DFT results

With DFT (r2SCAN), we obtain for substitutional Cl on Sc sites at the Σ5 (210)[001] STGB in L1₂ Al3Sc (number of solute atoms per unit GB area = 0.89 nm⁻²) (remark: not checked against measurements) a segregation energy from the same sort of site in bulk Al3Sc (negative if bound) (most stable site) of -1.32 eV.